Calculated properties

NaCaPt2P2 in #26 by r2SCAN meta-GGA -> imaginary part of the interband dielectric function at 3 eV 11, imaginary part of the interband dielectric function at 5 eV 6.2
NaPdUS3 in #63 by r2SCAN meta-GGA -> E_form -1.36 eV/atom
YbYV2O8 in #119 by r2SCAN meta-GGA -> convex hull distance ΔE_hull 1 meV per atom, cohesive energy per atom 6.37 eV/atom, theoretical density 5.20 g/cc, DFT+SOC formation energy -3.193 eV/atom
Th6Mn23-type Yb6Fe23 in Fm-3m by r2SCAN meta-GGA -> real part of the dielectric constant at a wavelength of 633 nm -1.0, imaginary part of the dielectric constant at a wavelength of 633 nm 19
Cd3TeSe2 in #43 by r²SCAN+rVV10 -> B/G ratio 3.52, longitudinal wave velocity 3.48 km/s, S-wave velocity VS 1.58 km/s, Debye-averaged speed of sound 1.78 km/s, Debye temperature θD 170 K, minimum lattice thermal conductivity 0.38 W/mK
LaRu2B2 in #139 by r2SCAN meta-GGA -> lanthanum 5d occupation number per atom 1.8, centroid of the occupied La 5d PDOS (EF = 0) -2.76 eV, lanthanum 4f occupation number per atom 0.2, centroid of the occupied La 4f PDOS (EF = 0) -2.06 eV, ruthenium 4d occupation number per atom 7.2, centroid of the occupied Ru 4d PDOS (EF = 0) -2.86 eV
Y3Ni2Sn7 in Cmmm by r2SCAN meta-GGA -> ρλ figure of merit along the worst transport axis 40.2 ×10⁻¹⁶ Ω m²
K3ErSc2Te6 in #12 by r²SCAN+rVV10 -> me* (DOS) 1.8 m₀, conduction band effective density of states Nc at 300 K 5.9e+19 cm⁻³, energy distance from the lowest conduction band to the next 0.12 eV, hole effective mass 0.46 m₀, valence-band density-of-states effective mass 0.93 m₀, effective density of states in the valence band at 300 K 2.2e+19 cm⁻³